Q: What does HSE06//r2SCAN+rVV10 give for the removal of one surface atom as ZnBr2(g) on initially bare amorphous InGaZnO4 slab with 1.7 O/nm² removed and 2 Br added in place of each (surface unit cell of 1.16 nm²) (remark: not checked against measurements; an upper bound; one patch of a glass that a learned potential made)?
A: The minimum removal energy over the sites sampled, any ligands coming from the surface is 2.47 eV.